Calculated properties

monoclinic Ru3Mo2Si3Ge2 (P2/m, monoclinic), neutral germanium-on-silicon antisite (next to 2 Ge, 4 Mo, 4 Ru and 4 Si), 30-site supercell, all Δμ = 0 relative to the elemental phases by DFT-LDA (remark: doubtful: it includes the strain energy of another functional's geometry) -> ΔE_f 0.64 eV
orthorhombic Ga7InP2As6 (Cmm2, orthorhombic) by rSCAN -> calculated maximum bandgap in the neighbourhood of the Fermi energy 0.991 eV, calculated energy gap between occupied and unoccupied states 0.991 eV
monoclinic CoCa5O6 (C2/m, monoclinic), nitrogen atom occupying an oxygen lattice site (site 2 of 2), sublattice concentration 1/18 by GGA-PBEsol -> M_tot per cell 10 μB, highest spin moment of any atom 2.554 μB
CuTeSeCl (P21/c), sheet, 3 layers by rVV10 (remark: doubtful) -> average electron effective mass 1.55 m0